lutetium phosphate in P6_222, hexagonal by PBE0 => calculated band gap 7.9 eV [experiment: LuPO4 (I41/amd): band gap 8.27 eV (approximate value)]
MgZnO2 in P3m1 by SevenNet-0 (machine-learned potential) => volume 12 Å³ per atom